crystal & space group & system & functional & average volume per atom [Å³/atom] \\
\hline
ZnPt4Ni2Pd2 & Imm2 & - & DFT-PBEsol & 14 \\
PuCu$_2$Si$_2$ & I4/mmm & - & DFT (LDA) & 15 \\
CdHgSTe & P3m1 & - & DFT-PBEsol & 30 \\
CsNaTlPO$_4$ & I$\bar{4}$ & - & DFT-PBEsol & 17 \\
Ba$_2$TiTaO$_6$ & Fm$\bar{3}$m & - & WC & 13 \\
CePt$_4$In & F$\bar{4}$3m & +1% biaxial strain parallel to (001) & DFT-HSE06 & 18 \\
B$_3$Al$_5$As$_3$Bi$_5$ & R3m & - & DFT-PBEsol & 24 \\
KMnAs & P4/nmm & at 4.5 GPa & DFT-PBEsol & 19 \\
MnPd$_7$ & I4/mmm & - & MACE-MPA-0 (machine-learned potential) & 15 \\
GeSi$_3$C$_3$Sn & P3m1 & under uniaxial strain of -2% in the [0001] direction & PET-MAD-S 1.6 (machine-learned potential) & 14 \\
HfIrAu & Cmcm & - & rev-vdW-DF2 & 18 \\
ZnCd$_2$HgS$_4$ & I$\bar{4}$2m & - & DFT-HSE06 & 24 \\